First-principles data

Sr5Hg2 (C2/c), (111) surface by PBEsol → specific surface energy 0.46 J m-2
Bi12RuO20(211) surface (I23) by r2SCAN (remark: perhaps lowered by a distortion) → specific surface energy 0.49 J m-2
Pr3Cu4Si4(001) surface (Immm) by r2SCAN → specific surface energy 1.41 J m-2
Mg2SnSiN4(112) surface (I-42m) by r2SCAN (remark: may be polar) → specific surface energy 2.56 J m-2
InVO4-III(011) surface by r2SCAN → specific surface energy 0.72 J m-2
Zr3P(111) surface (P42/n) by r2SCAN → specific surface energy 1.87 J m-2
K2TiHF7(011) surface (P21/m) by r²SCAN+U+rVV10 → specific surface energy 0.29 J m-2
MgCu2(10-13) surface (P63/mmc) by r2SCAN → specific surface energy 1.39 J m-2